Calculated properties

## cubic calcium copper oxide (CaCu6O8) in No. 225, N(O), 1 in 32
r2SCAN results
lattice parameter a: 9.148 Å
avg. dopant–NN distance (3 neighbors): 1.863 Å
lattice volume change on a per-atom basis: -0.009 %

## tetragonal Ru2SrGeP in No. 107, Ca(Sr), 11.1% Ca
r2SCAN results
lattice parameter a: 4.165 Å
unit-cell edge length c: 10.53 Å
avg. dopant–NN distance (22 neighbors): 3.487 Å
lattice volume change on a per-atom basis: -1.109 %

## orthorhombic SrAg2Al5 intermetallic in No. 71, Au(Ag), 1 in 8
r2SCAN results
lattice parameter a: 4.176 Å
cell length b: 7.492 Å
unit-cell edge length c: 10.11 Å
avg. dopant–NN distance (7 neighbors): 2.646 Å
lattice volume change on a per-atom basis: -0.236 %

## KNaLaNbO5 in P4/nmm, Hf substituting for Nb, 1 in 4
r2SCAN results
lattice parameter a: 5.795 Å
unit-cell edge length c: 8.369 Å
avg. dopant–NN distance (5 neighbors): 2.023 Å
lattice volume change on a per-atom basis: 1.137 %

## ramsdellite TiO2 in Pnma, P substituting for Ti, 1 in 8
HSE06 results
lattice parameter a: 9.323 Å
cell length b: 2.950 Å
unit-cell edge length c: 4.765 Å
avg. dopant–NN distance (6 neighbors): 1.724 Å
lattice volume change on a per-atom basis: -3.826 %

## monoclinic ZnCu2SiSe2Te2 in No. 5, In(Zn), 25% In
r2SCAN results
lattice parameter a: 12.72 Å
cell length b: 5.850 Å
unit-cell edge length c: 5.830 Å
avg. dopant–NN distance (4 neighbors): 2.788 Å
lattice volume change on a per-atom basis: 2.491 %

## MgTa2O6 in P42/mnm, Au substituting for Mg, 1 in 4
r2SCAN results
lattice parameter a: 4.756 Å
unit-cell edge length c: 9.296 Å
avg. dopant–NN distance (6 neighbors): 2.266 Å
lattice volume change on a per-atom basis: 2.519 %

## half-Heusler IrTiAs, P(As), 1 in 16
r2SCAN results
lattice parameter a: 5.893 Å
avg. dopant–NN distance (4 neighbors): 2.494 Å
lattice volume change on a per-atom basis: -0.414 %